TASK run on vacant O site with NH introduced, near the interface of amorphous HfO2 on amorphous In2O3, 2.4 Å into the amorphous In2O3 from interface 1 (remark: one site in one model; shallow levels aren't counted; the passivant doesn't stay bonded at the defect; the defect moves or rebonds away from this site; includes a wider rearrangement of the stack; a more oxidized form may be more stable) finished: stable charge with the Fermi level at the VBM of amorphous In2O3 = 6 e